Computed values

oxygen-vacancy–nitrogen complex near the amorphous SiO$_{2}$/amorphous InGaZnO$_{4}$ interface (model no. 2), in the amorphous InGaZnO$_{4}$, 1.3 Å away from interface 2 by DFT-r2SCAN (remark: one site in one model; shallow levels aren't counted; the passivant doesn't stay bonded at the defect; includes a wider rearrangement of the stack) => preferred charge state for a Fermi level at the valence band top of amorphous InGaZnO$_{4}$ 4 e, stable charge q with the Fermi energy at the amorphous InGaZnO$_{4}$ conduction-band edge -1 e
V_O defect in the interface region of a-Al$_{2}$O$_{3}$ on a-InGaZnO$_{4}$, interface 2, depth 1.6 Å into a-InGaZnO$_{4}$, CN(In) = 2, CN(Zn) = 2 by HISS (remark: one site in one model; shallow levels aren't counted; includes a wider rearrangement of the stack; a lower structure may be missing) => preferred charge state for a Fermi level at the valence band top of amorphous InGaZnO$_{4}$ 2 e, stable charge q with the Fermi energy at the amorphous InGaZnO$_{4}$ conduction-band edge 0.00 e